{"formula": "VTiSi", "sg": "F4̄3m, #216", "xc": "HSEsol", "largest spin moment on one atom [μB]": 2.759}
{"formula": "LaBiAl₂O₆", "sg": "R32, #155", "case": "shear strain of +3.38% between the [11̄00] and [0001] directions", "xc": "PBEsol", "remark": "doubtful: the cells may differ in a second way, such as a distortion that only some of them made, so their differences needn't come from the stated change", "mean distance to the nearest neighbour [Å]": 1.998}
{"formula": "ordered KTa₀.₅Nb₀.₅O₃", "sg": "Pmm2, #25", "xc": "PBEsol", "volume [Å³/atom]": 12.7}
{"formula": "ordered PbSe₀.₅S₀.₅", "case": "atomically thin sheet", "xc": "rev-vdW-DF2", "remark": "doubtful: it includes the strain energy of another functional's geometry", "formation energy [eV/atom]": -0.43}
{"formula": "Cd₃SeTe₂", "sg": "P3m1, #156", "xc": "LDA", "remark": "without LO-TO splitting", "highest zone-center phonon frequency [cm-1]": 187}
{"formula": "Na2Sb2TeSe3", "sg": "Pm", "case": "-1% biaxial strain in the (001) plane", "xc": "PBEsol", "lattice constant a [Å]": 7.122, "lattice constant b [Å]": 4.118, "lattice constant c [Å]": 7.583, "density [g/cm³]": 5.143, "mean distance to the nearest neighbour [Å]": 2.896, "shortest distance from Na to its first shell of neighbours [Å]": 2.923}
{"formula": "InAl2N3", "sg": "Cc", "case": "-2.25% biaxial strain in the (001) plane", "xc": "PBEsol", "mean electron effective mass [m_e]": 0.24}
{"formula": "InSbTe3", "sg": "P-1", "xc": "SCAN", "calculated band gap [eV]": 0.00}